Simulation summary

| Crystal | Symmetry | Theory | Remark | Mean atomic volume [Å3/atom] |
|---|---|---|---|---|
| Ti2Zr2Ca3BaO12 | R3m | rigid-ion Morse (force field) | - | 13.0 |
| TiBaP2O8 | P-3 | SevenNet-l3i5 (machine-learned potential) | - | 14.2 |
| CaLa2Zn intermetallic | P4mm | r²SCAN+SOC | - | 32.2 |
| Cd2PbGeP4 | I-4 | PET-MAD-S 1.6+D3(BJ) (machine-learned potential) | - | 24.3 |
| SrAuAg | Pnma | DFT-PBEsol | - | 24.0 |
| Sc4TiIr5 intermetallic | P4/mmm | PET-OMAD-S (machine-learned potential) | - | 15.9 |
| Sc4AsP2Se | P4/mmm | DFT-PBEsol | - | 18.8 |
| Zr2TiFe2Cu intermetallic | I4/mmm | DFT-r2SCAN | - | 15.3 |
| HgCdSn4Se2Te4 | C2 | PET-OMat-S (machine-learned potential) | - | 30.0 |
| Zn6Cd4Te3SSe6 | Pm | DFT-PBEsol | - | 25.9 |
| BaMg2AuAg intermetallic | I4mm | DFT-PBEsol | - | 25.0 |
| Au3FeCr2Hf3Si6 | F222 | DFT-PBEsol | - | 15.4 |
| HfZrRuRh intermetallic | F-43m | DFT-r2SCAN | - | 17.2 |
| francium copper bromide Fr4CuBr3 | Cmmm | DFT-PBEsol | - | 48.9 |
| Nb3Ag intermetallic | Fm-3m | DFT-PBEsol | - | 17.3 |
| VPd5 intermetallic | Cmmm | MEAM (force field) | - | 14.6 |
| MnAu2Sn6 intermetallic | Immm | MACE-MPA-0 (machine-learned potential) | doubtful: it relaxed to a cell whose proportions differ from the given one's by over 8% | 25.1 |
| GaAlInP2As | C2 | DFT-r2SCAN | - | 22.9 |
| LiH3Si2O6 | Fdd2 | DFT-PBEsol | - | 10.0 |
| SnCdAsSb | Cm | DFT (LDA) | - | 30.5 |
| BiBa3AsS8 | P3m1 | PET-OMat-S (machine-learned potential) | - | 29.6 |
| NbRu2Li intermetallic | Fm-3m | DFT-r2SCAN | - | 14.0 |
| NiCo3Ir4Zr4Hf4 | P-43m | SevenNet-l3i5 (machine-learned potential) | not the ground state | 17.2 |
| K2Sb2STe3 | P1 | DFT-PBEsol | - | 35.6 |